Computed values

When the reaction O(surface) + F2(g) → 2 F(surface) + 1/2 O2(g) on rearranged form of bare monoclinic ZrO2(001), after replacing 2.8 O per nm² by 2 F each (1.07 nm² cell) is calculated with r²SCAN+rVV10 (remark: not checked against measurements), the mean ΔE_rxn from zero up to this coverage is -5.99 eV. We ran HSE06//r²SCAN+rVV10 on the reaction H(surface) + HF(g) → F(surface) + H2(g) on H-passivated 4H-SiC(000-1), one H per surface C, after H→F exchange of 9.2 atoms per nm² (surface area of 0.98 nm² per cell) (remark: r2SCAN+rVV10 missed its lab check on metals; a rebuilt layer, which a real surface needn't reach; on the hexagonally stacked one of this polytype's two terraces; this coverage is unstable against its neighbours, or a lower structure was missed) and found that its mean ΔE_rxn from zero up to this coverage is 0.55 eV and its coverage-averaged reaction energy, 6.1 nm⁻² → this coverage is 0.15 eV. When the reaction NH2(surface) + HCl(g) → Cl(surface) + NH3(g) on β-Si3N4(10-10) terminated by 4.5 NH2 and 4.5 NH per nm², after substitution of 0.8 NH2 per nm² by Cl (surface area of 1.32 nm² per cell) is calculated with RPBE//r²SCAN+rVV10 (remark: not checked against measurements), the mean ΔE_rxn from zero up to this coverage is -0.36 eV. When the reaction OH(surface) + HCl(g) → Cl(surface) + H2O(g) on Si(111), with one OH on each top Si atom, after replacing 2.6 OH per nm² by Cl (1.15 nm² cell) is calculated with r²SCAN+rVV10 (remark: this method missed its lab check on metals), the mean ΔE_rxn from zero up to this coverage is -0.19 eV and the coverage-averaged reaction energy, 0.9 nm⁻² → this coverage is -0.18 eV. We ran rev-vdW-DF2//r²SCAN+rVV10 on the reaction 1/2 S2(g) → S(surface) on S-covered Ru(10-10) at a coverage of 13.1 S atoms/nm², starting from the clean surface (surface area of 0.92 nm² per cell) (remark: r2SCAN+rVV10 missed its lab check; a rebuilt layer, which a real surface needn't reach; r2SCAN+rVV10's magnetism here may be an artefact) and found that its mean ΔE_rxn from zero up to this coverage is -2.39 eV and its coverage-averaged reaction energy, 8.7 nm⁻² → this coverage is -0.55 eV. We ran r²SCAN+rVV10 on the reaction 1/2 H2(g) → H(surface) on initially clean ZrN(100) after adsorption of 7.2 H atoms per nm² (surface area of 0.84 nm² per cell) (remark: not checked against measurements; a rebuilt layer, which a real surface needn't reach) and found that its mean ΔE_rxn from zero up to this coverage is -0.13 eV and its coverage-averaged reaction energy, 4.8 nm⁻² → this coverage is -0.10 eV. When the reaction Br(g) → Br(surface) on Br-covered Mo(211) at a coverage of 4.1 Br atoms/nm², starting from the clean surface (surface area of 0.97 nm² per cell) is calculated with RPBE//r²SCAN+rVV10 (remark: r2SCAN+rVV10 missed its lab check; r2SCAN+rVV10's magnetism here may be an artefact), the mean ΔE_rxn from zero up to this coverage is -3.81 eV. When the reaction 1/2 O2(g) → O(surface) on O-covered Ag(100) at a coverage of 9.0 O atoms/nm², starting from the clean surface (surface area of 1.33 nm² per cell) is calculated with r²SCAN+rVV10 (remark: this method missed its lab check; a rebuilt layer, which a real surface needn't reach), the mean ΔE_rxn from zero up to this coverage is -0.71 eV and the coverage-averaged reaction energy, 6.0 nm⁻² → this coverage is -0.43 eV. We ran HSE06//r²SCAN+rVV10 on the reaction O(surface) + F2(g) → 2 F(surface) + 1/2 O2(g) on initially clean α-Al2O3(1-102) surface with 8.2 O atoms per nm² each replaced by 2 F (surface area of 1.22 nm² per cell) (remark: not checked against measurements; a rebuilt layer, which a real surface needn't reach) and found that its mean ΔE_rxn from zero up to this coverage is -5.19 eV. We ran RPBE//r²SCAN+rVV10 on the reaction H2O(g) → O(surface) + H2(g) on O-covered Ta(110) at a coverage of 9.8 O atoms/nm², starting from the clean surface (surface area of 0.92 nm² per cell) (remark: r2SCAN+rVV10 missed its lab check) and found that its mean ΔE_rxn from zero up to this coverage is -2.03 eV. We ran (RPA+rSE)@PBEsol//r²SCAN+rVV10 on the reaction OH(surface) + HCl(g) → Cl(surface) + H2O(g) on half-OH, half-H terminated Ge(100)-(2×1) surface (one of each per dimer, every OH on the same side of the row) with Cl in place of 2.3 OH per nm² (surface area of 1.28 nm² per cell) (remark: r2SCAN+rVV10 missed its lab check on metals) and found that its mean ΔE_rxn from zero up to this coverage is -0.51 eV. When the reaction O(surface) + 2 HF(g) → 2 F(surface) + H2O(g) on α-quartz SiO2(0001) with 9.7 F per nm², after replacing 2.1 O per nm² by 2 F each (1.44 nm² cell) is calculated with r²SCAN+rVV10 (remark: not checked against measurements), the mean ΔE_rxn from zero up to this coverage is -0.82 eV and the coverage-averaged reaction energy, 1.4 nm⁻² → this coverage is -0.85 eV.